DFT results

Compound & Space group & Theory & Volume per atom [Å³/atom] \\
\hline
rhombohedral ordered Ga0.4Al0.6As & R3m, no. 160 & PET-MAD-S 1.6 (machine-learned potential) & 22.9 \\